DFT-PBEsol predicts that cobalt manganese sulfide (CoMnS3) (P21/m, No. 11) (remark: without LO-TO splitting) has a highest zone-center phonon of 395 cm-1.
DFT-PBEsol predicts that BeHg3S4 (I-42m) (remark: without LO-TO splitting) has a highest zone-center phonon of 506 cm-1.
SevenNet-0 (machine-learned potential) predicts that scandium nickel gallium germanide (Sc4Ni2GaGe4) (C2/m, No. 12) (remark: without LO-TO splitting) has a highest zone-center phonon of 238 cm-1.
DFT-PBEsol gives MnCo5Ga6 (Immm) (remark: without LO-TO splitting) a highest zone-center phonon of 290 cm-1.
DFT-PBEsol predicts that yttrium indium tin bromide (YInSnBr6) (P312, No. 149) (remark: without LO-TO splitting) has a highest zone-center phonon of 184 cm-1.
DFT-PBEsol gives SrCo2Ga2 (P4/nmm) (remark: without LO-TO splitting) a highest zone-center phonon of 253 cm-1.
MACE-MPA-0 (machine-learned potential) gives the Mo-Ag compound Mo5Ag (P2/m, No. 10) (remark: without LO-TO splitting) a highest zone-center phonon of 189 cm-1.
rVV10 predicts that titanium manganese sulfide (TiMn2S6) (C2/m, No. 12) (remark: without LO-TO splitting) has a highest zone-center phonon of 347 cm-1.
DFT-PBEsol predicts that the Pd-Ag-Zn compound Pd5Ag4Zn (P4/mmm, No. 123) (remark: without LO-TO splitting) has a highest zone-center phonon of 230 cm-1.
DFT-r2SCAN predicts that NaSO2Br (P21/m, No. 11) (remark: doubtful: it relaxed to a cell whose proportions differ from the given one's by over 8%; without LO-TO splitting) has a highest zone-center phonon of 1217 cm-1.
DFT-PBEsol predicts that SrSbS2I (P21/m, No. 11) (remark: without LO-TO splitting) has a highest zone-center phonon of 342 cm-1.
DFT-PBEsol gives the Ca-Mg-Ir compound CaMg2Ir (Cmcm, No. 63) (remark: without LO-TO splitting) a highest zone-center phonon of 292 cm-1.
DFT-PBEsol gives gold tin antimonide (AuSn2Sb) (R3m, No. 160) (remark: without LO-TO splitting) a highest zone-center phonon of 126 cm-1.
DFT-PBEsol gives the La-Ag-Cu compound La5Ag4Cu (P4/mmm, No. 123) (remark: without LO-TO splitting) a highest zone-center phonon of 110 cm-1.
PET-OMat-S (machine-learned potential) gives rubidium zinc phosphide (RbZnP) (P63/mmc, No. 194) (remark: without LO-TO splitting) a highest zone-center phonon of 296 cm-1.
DFT-PBEsol gives Ag2InSe2S (Cc, No. 9) (remark: without LO-TO splitting) a highest zone-center phonon of 296 cm-1.
MACE-MPA-0 (machine-learned potential) predicts that Ga4GeSb2Te (I-42m, No. 121) (remark: without LO-TO splitting) has a highest zone-center phonon of 247 cm-1.
SevenNet-0 (machine-learned potential) gives the Ru-Rh-Co-Al compound Ru2RhCoAl4 (R3m, No. 160) (remark: without LO-TO splitting) a highest zone-center phonon of 306 cm-1.
DFT-PBEsol gives the Y-Pd-Ga compound Y2PdGa (P4/mmm, No. 123) (remark: without LO-TO splitting) a highest zone-center phonon of 177 cm-1.
DFT-PBEsol predicts that lanthanum silver fluoride (La2AgF8) (C2/m, No. 12) (remark: without LO-TO splitting) has a highest zone-center phonon of 442 cm-1.
PET-OMat-S (machine-learned potential) predicts that V5MnRu6 (Cmmm) (remark: not the ground state; without LO-TO splitting) has a highest zone-center phonon of 285 cm-1.
DFT-PBEsol gives the Mn-Ga-Al compound Mn3Ga2Al2 (C2/m, No. 12) (remark: without LO-TO splitting) a highest zone-center phonon of 391 cm-1.
DFT-PBEsol predicts that the W-Ga-Al compound W2Ga2Al7 (C2/m, No. 12) (remark: without LO-TO splitting) has a highest zone-center phonon of 384 cm-1.
DFT-PBEsol gives lithium zinc nitride (Li4ZnN2) (R-3m, No. 166) (remark: without LO-TO splitting) a highest zone-center phonon of 708 cm-1.